Computed values

Formula; Symmetry; Case; Theory; Calculated electronic band gap [eV]
Ir4Rh4Ni; I4/mmm; (110) surface, 11.3 Å film; DFT-HSE06; 0.00
TiBi2; Fddd, No. 70; (010) facet, 7.6 Å film; HISS; 0.00
Cu8Sn; I4/mmm, No. 139; (001) facet, 5.6 Å film; WC; 0.00
ZrNiSi2; Cmcm; (100) surface, 9.2 Å film; HISS; 0.00
Nb4N5; I4/m, No. 87; (100) facet, 13.7 Å film; DFT-r2SCAN; 0.00
CaZr5N6; C2/m, No. 12; (010) facet, 4.9 Å film; HISS; 0.00
NiVO4; C2/m, No. 12; (001) facet, 6.0 Å film; DFT-HSE06; 1.55
Ag2Ga2SeTe3; C2; -; DFT-HSE06; 1.21